Calculated properties

1. LaRuSn, (001) film, about 10 Å thick (on the ordered crystal's own axes), with Y for the outermost La: HSEsol vacuum work function 3.3 eV
2. α-Sr₂VO₄ (No. 139), (100) surface plane, 5.7 Å thick: HSE06 hybrid DFT vacuum work function 3.0 eV
3. Ta2WVS8 (Imm2), neutral Ta vacancy, 24-atom cell, from the pure elements: PET-MAD-S 1.6 (machine-learned potential) (remark: doubtful: it includes the strain energy of another functional's geometry) ΔEf 5.6 eV
4. manganese mononitride (MnN) (No. 139), sulfur substituting for nitrogen (S_N), site fraction 1/16: PBEsol+DMFT largest screened d-shell local moment in the paramagnetic phase 3.565 Bohr magnetons, maximum instantaneous local moment of a d shell 3.769 Bohr magnetons